Computed values

r2SCAN predicts that Mg6ZnAl2 [P-62m] has a field gradient Vzz (Zn) of 3.21 ×10²¹ V/m², a field gradient's asymmetry (Zn) of 0.00, a quadrupole coupling size (Zn) of 9.46 MHz, a highest NQR line (Zn) of 2.84 MHz, a field gradient Vzz (Al) of 2.11 ×10²¹ V/m² and a field gradient's asymmetry (Al) of 0.00.